Calculated properties

* Si$_{2}$CN$_{4}$ (No. 41), As substituting for N (As$_\text{N}$), at the 8b Wyckoff position with 1 C nearest neighbours, average distance 1.21 Å: DFT (r2SCAN) (remark: this charge state isn't settled) r$_{min}$(As–C), charge state q = -2 1.91 Å, magnitude of the As displacement from its lattice site for defect charge -2 0.59 Å